DFT results

According to hybrid DFT (HSE06), B₅AlN₄P₂ (R3) (+0.5% (0001) biaxial strain) has a calculated band gap of 3.35 eV.
At the DFT (r2SCAN) level, Pt₃AgCu₄ (Pmm2) (ε_[010] = -3%, uniaxial) shows a density of states within about 0.2 eV of the Fermi level of 0.446 states/eV per atom and a uniaxial stress, positive in tension of -1.772 GPa.
Experiment gives ZnSe (F-43m) a density of 5.26 g/cm³ (300 K). According to r²SCAN+rVV10, ZnSe (I4/mmm) has a density of 5.345 g/cm³, a mean distance to the nearest neighbour of 2.514 Å, a lattice constant a of 3.635 Å, a lattice constant c of 13.58 Å and a mean distance from the Zn site to its 5 nearest neighbours of 2.603 Å.
According to r²SCAN+rVV10, La₃Fe₂O₇ (I4/mmm) has a net moment of 0.71 μB/atom.
According to PBEsol+DMFT, Ta₃MoSi₂ (Fmm2) has a largest lasting moment of a d shell in the paramagnet of 0.160 μB, a largest instantaneous moment of a d shell of 1.759 μB and a mass enhancement of the quasiparticles of 1.042.
According to MACE-MPA-0 (machine-learned potential), Dy₂FeRu₃Si₄ (C222) has a volume of 16.4 Å³/atom.
At the GLLB-SC level, I₂Br (C2) shows a mean electron mass of 0.84 m_e.
At the rev-vdW-DF2 level, Ca2PbCl6 (P-31m) shows an energy of formation of -2.14 eV/atom.
According to DFT (r2SCAN), TaTiAl₁₀ (R3̄) (-0.5% (112̄0) biaxial strain) has a lattice constant a of 4.974 Å, a lattice constant c of 26.46 Å, a density of 4.363 g/cm³, a mean distance to the nearest neighbour of 2.729 Å, a shortest distance from Ta to its first shell of neighbours of 2.751 Å and a longest distance from Ta to its first shell of neighbours of 2.885 Å.
At the PET-MAD-S 1.6 (machine-learned potential) level, Nb₂MoAl (Pm3̄m) shows a volume of 16.8 Å³/atom.
According to DFT (LDA), CuInBr4 (C2/m) (+1.2% biaxial strain in the (100) plane) has a mean in-plane stress, positive in tension of 0.875 GPa.
According to r²SCAN+SOC, B₂AsBi (R3m) (ε_[112̄0] = +2%, uniaxial) has an energy relative to the unstrained cell of 4.161 meV/atom and a uniaxial stress, positive in tension of 3.811 GPa.
At the MS2 level, Hf₂VSSe₅ (P3m1) shows a calculated band gap of 0.00 eV.
At the DFT (r2SCAN) level, Sr₂Au₆In (Fm3̄m) (at 1.5 GPa) shows a volume of 23.5 Å³/atom.
At the DFT (r2SCAN) level, Ge₃SeSTe (C2/c) shows a density of 5.505 g/cm³, a mean distance to the nearest neighbour of 2.735 Å, a lattice constant a of 6.943 Å, a lattice constant b of 12.05 Å, a lattice constant c of 7.001 Å and a β of the conventional cell of 109.9 °.
According to DFT-PBEsol, Cs₂PbCrCl₆ (Fm3̄m) (ferromagnetic (001) sheets with alternating magnetization) has a net moment of 0.00 μB/atom.